C16H8Cl2Cu2N4O2 (space group P-1) was studied in HSE06+SOC (remark: The electrons are so heavy that they may hop rather than move in bands, which the calculation assumes), where its S (undoped, 600 K) equals 357 μV/K and its S (undoped, 900 K) equals 350 μV/K.
Within HSE06+SOC, OSb2Se2 (space group #12) is found to have a S (undoped, 900 K) of -580 μV/K.